Calculated properties

cubic CsRbTc₂Cl₆ (space group Fm3̄m) / r2SCAN+rVV10 / density 3.73 g/cm³ / energy above competing phases 262 meV/atom / cohesive energy 3.61 eV/atom
monoclinic MnVO₃ (space group Cc) / r2SCAN+U / volume 10 Å³ per atom
BaCa4S5 (space group C2/m) / r2SCANh / energy above competing phases 46 meV/atom
Mn3SiN4 (space group I-4m2) / r2SCAN / energy of formation -0.5 eV per atom